DFT results

Calculations on CInZr$_2$ MAX phase with DFT (r2SCAN) yield a superconducting Tc (mu* = 0.10) of 0.00 K and a superconducting Tc (mu* = 0.16) of 0.00 K.
With DFT (r2SCAN), we obtain for CaPdSi (P21/c) a superconducting Tc (mu* = 0.10) of 2.1 K and a superconducting Tc (mu* = 0.16) of 0.69 K.
With DFT (r2SCAN), we obtain for BSn$_3$Zr$_5$ (P6$_3$/mcm) a superconducting Tc (mu* = 0.10) of 0.30 K and a superconducting Tc (mu* = 0.16) of 0.00 K.
With PBEsol + spin-orbit coupling, we obtain for L12 Ir$_3$Ti a superconducting Tc (mu* = 0.10) of 0.56 K and a superconducting Tc (mu* = 0.16) of 0.00 K.
With DFT (r2SCAN), we obtain for GaHf$_2$N (P6$_3$/mmc) a superconducting Tc (mu* = 0.10) of 0.67 K and a superconducting Tc (mu* = 0.16) of 0.00 K.
Calculations on HfNi$_2$Sb (P6$_3$/mmc) with PBEsol + spin-orbit coupling yield a superconducting Tc (mu* = 0.10) of 0.79 K and a superconducting Tc (mu* = 0.16) of 0.13 K.
Calculations on Y3Pd4 (R-3) with DFT (r2SCAN) yield a superconducting Tc (mu* = 0.10) of 0.00 K and a superconducting Tc (mu* = 0.16) of 0.00 K.
With DFT (r2SCAN), we obtain for SrNi2P2 (I4/mmm) a superconducting Tc (mu* = 0.10) of 4.0 K and a superconducting Tc (mu* = 0.16) of 1.7 K.
With DFT (r2SCAN), we obtain for LaRu$_2$Si$_2$ (I4/mmm) a superconducting Tc (mu* = 0.10) of 0.00 K and a superconducting Tc (mu* = 0.16) of 0.00 K.
Calculations on YPdAuSi2 (I-4m2) with PBEsol + spin-orbit coupling yield a superconducting Tc (mu* = 0.10) of 0.13 K and a superconducting Tc (mu* = 0.16) of 0.00 K.
Calculations on Al$_4$CoSc$_2$Si$_2$ (I4/mmm) with DFT (r2SCAN) yield a superconducting Tc (mu* = 0.10) of 0.00 K and a superconducting Tc (mu* = 0.16) of 0.00 K.
Calculations on ScAl3 (P63/mmc) with DFT (r2SCAN) yield a superconducting Tc (mu* = 0.10) of 1.0 K and a superconducting Tc (mu* = 0.16) of 0.14 K.
With DFT (r2SCAN), we obtain for Pd$_2$Zn (Pnma) a superconducting Tc (mu* = 0.10) of 0.00 K and a superconducting Tc (mu* = 0.16) of 0.00 K.
Calculations on CuInSn (F-43m) with DFT (r2SCAN) yield a superconducting Tc (mu* = 0.10) of 0.55 K and a superconducting Tc (mu* = 0.16) of 0.00 K.
Calculations on Al$_9$CaNi (P6$_3$/mmc) with DFT (r2SCAN) yield a superconducting Tc (mu* = 0.10) of 0.29 K and a superconducting Tc (mu* = 0.16) of 0.00 K.
Calculations on Cu4Ge (I4/m) with DFT (r2SCAN) yield a superconducting Tc (mu* = 0.10) of 0.00 K and a superconducting Tc (mu* = 0.16) of 0.00 K.
With DFT (r2SCAN), we obtain for Cu3AsS4 (P-43m) a superconducting Tc (mu* = 0.10) of 0.00 K and a superconducting Tc (mu* = 0.16) of 0.00 K.
With DFT (r2SCAN), we obtain for Ir$_8$Ni (I4/mmm) a superconducting Tc (mu* = 0.10) of 1.7 K and a superconducting Tc (mu* = 0.16) of 0.41 K.
With DFT (r2SCAN), we obtain for ordered BaMg$_{2.5}$Zn$_{2.5}$ (Pmmm) a superconducting Tc (mu* = 0.10) of 1.2 K and a superconducting Tc (mu* = 0.16) of 0.32 K.
With DFT (r2SCAN), we obtain for Au$_5$Sr (P6/mmm) a superconducting Tc (mu* = 0.10) of 0.76 K and a superconducting Tc (mu* = 0.16) of 0.23 K.
With DFT (r2SCAN), we obtain for Y$_2$Zn$_{17}$ (R$\bar{3}$m) a superconducting Tc (mu* = 0.10) of 0.00 K and a superconducting Tc (mu* = 0.16) of 0.00 K.
With DFT (r2SCAN), we obtain for As$_2$La$_3$Te (P$\bar{3}$m1) a superconducting Tc (mu* = 0.10) of 0.00 K and a superconducting Tc (mu* = 0.16) of 0.00 K.
With DFT (r2SCAN), we obtain for BNb$_5$Si$_3$ (P6$_3$/mcm) a superconducting Tc (mu* = 0.10) of 2.5 K and a superconducting Tc (mu* = 0.16) of 0.62 K.
With DFT (r2SCAN), we obtain for Al$_4$Ca$_2$CoGe$_2$ (I4/mmm) a superconducting Tc (mu* = 0.10) of 0.00 K and a superconducting Tc (mu* = 0.16) of 0.00 K.
Calculations on Cu3Si (Pmmn) with DFT (r2SCAN) yield a superconducting Tc (mu* = 0.10) of 0.00 K and a superconducting Tc (mu* = 0.16) of 0.00 K.
Calculations on B$_6$V$_5$ (Cmmm) with DFT (r2SCAN) yield a superconducting Tc (mu* = 0.10) of 0.00 K and a superconducting Tc (mu* = 0.16) of 0.00 K.
Calculations on LaCu2Ge2 (I4/mmm) with DFT (r2SCAN) yield a superconducting Tc (mu* = 0.10) of 0.16 K and a superconducting Tc (mu* = 0.16) of 0.00 K.
With PBEsol + spin-orbit coupling, we obtain for C$_2$Hf$_3$N (Immm) a superconducting Tc (mu* = 0.10) of 0.51 K and a superconducting Tc (mu* = 0.16) of 0.00 K.
Calculations on Ga$_2$LiPt (Fm$\bar{3}$m) with DFT (r2SCAN) yield a superconducting Tc (mu* = 0.10) of 1.3 K and a superconducting Tc (mu* = 0.16) of 0.41 K.
Calculations on Pt$_2$Sn$_3$ (P6$_3$/mmc) with DFT (r2SCAN) yield a superconducting Tc (mu* = 0.10) of 0.46 K and a superconducting Tc (mu* = 0.16) of 0.00 K.
With DFT (r2SCAN), we obtain for Mg2PtSi (P63/mmc) a superconducting Tc (mu* = 0.10) of 0.00 K and a superconducting Tc (mu* = 0.16) of 0.00 K.
With DFT (r2SCAN), we obtain for GeOsSc (P$\bar{6}$2m) a superconducting Tc (mu* = 0.10) of 0.30 K and a superconducting Tc (mu* = 0.16) of 0.00 K.